Calculated properties

compound	symmetry	theory	volume [Å³/atom]
CaPt5Bi6	R32	PET-OMat-S (machine-learned potential)	25.1
TaNb2Al	P4/mmm	optB88-vdW	17.6
Nb2WVC4	P3m1	r2SCAN+SOC	10.7
CuSnBi	F-43m	OFR2	23.7